Simulation summary

Within perturbation theory (r2SCAN), trigonal ClInSSi₂ [P3m1, No. 156] (temperature: 300, bands: hse06, carriers: electrons, doping: 19) is found to have an optical dielectric constant (AMSET input) of 6.1. Within perturbation theory (r2SCAN), rhombohedral Cl₆CsNb [R3̄, No. 148] (temperature: 300, bands: hse06, carriers: holes, doping: 19) is found to have an optical dielectric constant (AMSET input) of 3.5. LaRuH5 [Immm] was studied in perturbation theory (r2SCAN), where its optical dielectric constant (AMSET input) equals 8.4. CuGaSeS [I212121] was studied in perturbation theory (r2SCAN), where its optical dielectric constant (AMSET input) equals 8.4. Y2SiCl2 [R-3m] (temperature: 600, bands: hse06, carriers: electrons, doping: 20) was studied in perturbation theory (r2SCAN), where its optical dielectric constant (AMSET input) equals 13.9. Within perturbation theory (r2SCAN), triclinic ordered PdI₀.₅Cl₁.₅ [P1, No. 1] (temperature: 300, bands: hse06, carriers: holes, doping: 19) is found to have an optical dielectric constant (AMSET input) of 6.9. Within perturbation theory (r2SCAN), trigonal Al₂H₁₈InLa₃ [P3̄, No. 147] (temperature: 300, bands: hse06, carriers: holes, doping: 19) is found to have an optical dielectric constant (AMSET input) of 6.0. rhombohedral HoKS₂ [R3̄m, No. 166] (temperature: 300, carriers: holes, doping: 19) was studied in perturbation theory (PBEsol), where its optical dielectric constant (AMSET input) equals 5.1. γ-N₅P₃ [Imm2, No. 44] was studied in perturbation theory (r2SCAN), where its optical dielectric constant (AMSET input) equals 4.8. Within perturbation theory (r2SCAN), rhombohedral LiScTe₂ [R3̄m, No. 166] (temperature: 600, bands: hse06, carriers: electrons, doping: 19) is found to have an optical dielectric constant (AMSET input) of 9.2. Within perturbation theory (r2SCAN), hexagonal HNbS₂ [P6₃/mmc, No. 194] (temperature: 300, bands: hse06, carriers: holes, doping: 19) is found to have an optical dielectric constant (AMSET input) of 9.2. Within r2SCAN, trigonal O₂SSc₂ [P3̄m1, No. 164] (temperature: 300, carriers: holes, doping: 19) is found to have an optical dielectric constant (AMSET input) of 5.8, a static dielectric constant used in AMSET of 17.9, a ħω_po of 65 meV and a longitudinal elastic modulus (AMSET input) of 256 GPa. Within perturbation theory (r2SCAN), orthorhombic Bi₂Se₃ [Pnma, No. 62] (temperature: 300, bands: hse06, carriers: electrons, doping: 19) is found to have an optical dielectric constant (AMSET input) of 14.7. monoclinic In₂Na₃O₆Y [C2/m, No. 12] (temperature: 300, carriers: electrons, doping: 19) was studied in r2SCAN, where its optical dielectric constant (AMSET input) equals 3.5, its static dielectric constant used in AMSET equals 11.3, its ħω_po equals 63 meV and its longitudinal elastic modulus (AMSET input) equals 178 GPa. Within perturbation theory (r2SCAN), orthorhombic Be₂S₃Zn [Pmn2₁, No. 31] (temperature: 300, bands: hse06, carriers: holes, doping: 19) is found to have an optical dielectric constant (AMSET input) of 5.1. delafossite CuScO2 [R-3m] (temperature: 300, bands: hse06, carriers: holes, doping: 19) was studied in perturbation theory (r2SCAN), where its optical dielectric constant (AMSET input) equals 5.5. Cs2AuBi [Cmcm] (temperature: 600, carriers: electrons, doping: 19) was studied in r2SCAN, where its optical dielectric constant (AMSET input) equals 7.2. Within perturbation theory (r2SCAN), zinc-blende GaN [F-43m] (temperature: 300, bands: hse06, carriers: electrons, doping: 19) is found to have an optical dielectric constant (AMSET input) of 5.5. Within perturbation theory (r2SCAN), hexagonal BiLiSr [P6₃/mmc, No. 194] (temperature: 600, bands: hse06, carriers: electrons, doping: 19) is found to have an optical dielectric constant (AMSET input) of 9.8. Within r2SCAN, orthorhombic BBe₂CuS₄ [Pmn2₁, No. 31] (temperature: 300, carriers: holes, doping: 19) is found to have an optical dielectric constant (AMSET input) of 6.1, a static dielectric constant used in AMSET of 7.8, a ħω_po of 74 meV and a longitudinal elastic modulus (AMSET input) of 200 GPa. Within perturbation theory (r2SCAN), hexagonal CaO [P6₃/mmc, No. 194] (temperature: 300, bands: hse06, carriers: holes, doping: 19) is found to have an optical dielectric constant (AMSET input) of 3.5. Within perturbation theory (r2SCAN), monoclinic GaN₂P [P2₁, No. 4] is found to have an optical dielectric constant (AMSET input) of 5.1. Within perturbation theory (r2SCAN), Zn3Ga2Se6 [R3] is found to have an optical dielectric constant (AMSET input) of 6.5. tetragonal CdN₂Sr₂ [I4/mmm, No. 139] (temperature: 300, bands: hse06, carriers: holes, doping: 19) was studied in perturbation theory (r2SCAN), where its optical dielectric constant (AMSET input) equals 6.3. Within perturbation theory (r2SCAN), orthorhombic BeO [Pnnm, No. 58] (temperature: 300, bands: hse06, carriers: holes, doping: 19) is found to have an optical dielectric constant (AMSET input) of 2.9. rhombohedral LuNaSe₂ [R3̄m, No. 166] was studied in perturbation theory (r2SCAN), where its optical dielectric constant (AMSET input) equals 5.5. defect chalcopyrite In₂Te₄Zn (temperature: 300, bands: hse06, carriers: electrons, doping: 19) was studied in perturbation theory (r2SCAN), where its optical dielectric constant (AMSET input) equals 8.7. NaCl-type BaTe (temperature: 300, bands: hse06, carriers: electrons, doping: 19) was studied in perturbation theory (r2SCAN), where its optical dielectric constant (AMSET input) equals 5.4. rhombohedral RbScTe₂ [R3̄m, No. 166] was studied in perturbation theory (r2SCAN), where its optical dielectric constant (AMSET input) equals 7.0. tetragonal BrClRb [I4/mmm, No. 139] was studied in r2SCAN, where its optical dielectric constant (AMSET input) equals 3.2, its valence-band deformation potential equals 1.2 eV, its μh (AMSET, 300 K, second-best axis) equals 1 cm2/V·s, its fraction of hole scattering due to polar phonons in the pure crystal at 300 K equals 98 %, its p-type conductivity at p = 10¹⁹ cm⁻³ and 300 K (AMSET) equals 3 S/cm and its μh (p = 10¹⁹ cm⁻³, 300 K, AMSET) equals 2 cm2/V·s. Within perturbation theory (r2SCAN), tetragonal CuLi₃S₂ [P4̄m2, No. 115] (temperature: 300, bands: hse06, carriers: holes, doping: 19) is found to have an optical dielectric constant (AMSET input) of 4.9. Within r2SCAN, tetragonal La₂O₂Te [I4/mmm, No. 139] (temperature: 300, carriers: holes, doping: 19) is found to have an optical dielectric constant (AMSET input) of 6.2, a static dielectric constant used in AMSET of 21.4, a ħω_po of 33 meV and a longitudinal elastic modulus (AMSET input) of 120 GPa.